Calculated properties

| compound | space group | case | method | remark | isotropic part of the ²⁹Si hyperfine tensor [MHz] | anisotropic HF interaction constant b for ²⁹Si (defined by A∥ = a + 2b) [MHz] |
|---|---|---|---|---|---|---|
| 4H-SiC | P6₃mc | silicon–oxygen defect pair (Si_C–Oᵢ), 4H polytype, charge +1, spin 1/2, on the quasi-cubic site of C, about C1 symmetry, nucleus: Si with 1 O at 1.63 Å and 3 Si at 2.12 to 2.28 Å, part of the defect and with the most spin | HSE06 hybrid DFT | this charge is never the stable one; the isotropic part lacks core polarization | -59.5 | -54.5 |
| diamond cubic Si | Fd-3m | Se on Si's site next to interstitial Cl, charge 0, spin 1/2, about Cs symmetry, nucleus: Si with 3 Si at 2.33 to 2.36 Å and 1 Se at 2.46 Å, with the most spin, mean of 2 alike | PBEsol on HSE06 geometries | probably depends on the cell's size; sensitive to the k-mesh; the isotropic part lacks core polarization | -3.45 | -4.52 |
| β-Si₃N₄ | - | magnesium–phosphorus defect pair (Mg_Si–P_Si), charge 0, spin 1/2, about C1 symmetry, nucleus: Si with 4 N at 1.73 to 1.74 Å, 3.31 Å from the atom with the most spin | r2SCAN on HSE06 geometries | the isotropic part lacks core polarization | 5.23 | -0.52 |
| α-quartz SiO2 | P3221 | N on O's site next to S on O's site, charge 0, spin 1/2, about C1 symmetry, nucleus: Si with 3 O at 1.60 to 1.61 Å and 1 S at 2.09 Å, 4.33 Å from the atom with the most spin | DD-PBE0 on HSE06 geometries | the isotropic part lacks core polarization | -5.26 | -1.18 |
| zinc blende SiGe | - | silicon-site niobium (Nb_Si), an ordered alloy, charge 0, spin 1/2, about D2d symmetry, nucleus: Si with 4 Ge at 2.40 Å, 3.95 Å from the atom with the most spin, mean of 4 alike | r2SCAN on HSE06 geometries | the isotropic part lacks core polarization | -1.39 | 0.41 |